a-Si3N4 with 4.3 NH2/nm² and 4.3 NH/nm², bis(2,4-dimethylpentadienyl)ruthenium adsorbed on a full inhibitor layer of acetylacetone (enol) (bound by Hacac + NH2* → C5H7O2* + NH3; 3.4 per nm²), less one molecule per cell,, 1.16 nm² cell
functional: optB88-vdW//r2SCAN+rVV10
remark: not checked against measurements; one patch of a glass that a learned potential made; the slab has a lower form
energy of molecular adsorption, with negative values meaning bound: -1.18 eV

gas-phase DEA reaction IrF3 + e⁻ → IrF2 + F⁻
functional: r2SCAN-D4//ωB97X-D3(BJ)
remark: not checked against measurements
minimum energy thermochemically required for the reaction at 0 K: 0.35 eV

ZrO2 in the tetragonal P42/nmc structure with Gd replacing 6.25% of the cations, charge-balanced by vacancies on 1.56% of the O sites, clamped to the polar phase's (111) plane at +2% biaxial strain, in its own lowest orientation, one quasi-random Zr30Gd2O63 cell
functional: DFT (LDA)
remark: the same calculation in r2SCAN+rVV10 missed its lab check; the tetragonal cell is distorted, and is tetragonal only on average
total energy relative to the ferroelectric orthorhombic (Pca2_1) film: -19.4 meV per formula unit

amorphous HfO2 with 6.7 OH per nm², reaction Hf(NMe2)4 → HfC8H24N4(H)* (in which the surface's O-H bond parts, with what it took from the surface in brackets; Hf(NMe2)4 = tetrakis(dimethylamido)hafnium) at a full inhibitor layer of methanesulfonic acid (bound by MeSO3H + OH* → CH3SO3* + H2O; 4.2 per nm²), less one molecule per cell,, 1.19 nm² cell, gas at 10 Pa
functional: transition-state theory on rev-vdW-DF2//r2SCAN+rVV10
remark: not checked against measurements; one patch of a glass that a learned potential made; the product can fall back, so it assumes a further step that takes 1 s; the reference layer relaxed to a lower form; with estimated vibrations
log10 of the net turnover frequency in s⁻¹ at 150 °C, neglecting competing reactions: -12.6
log10 of the net turnover frequency in s⁻¹ at 250 °C, neglecting competing reactions: -14.2
log10 of the net turnover frequency in s⁻¹ at 350 °C, neglecting competing reactions: -15.2